B2 ThAs by DFT (PBE) => formation energy from the elements -1.11 eV atom⁻¹
Br1 O2 Sb1 Zn1 in P4mm by r2SCAN+D4 => net magnetization 0.00 μB per atom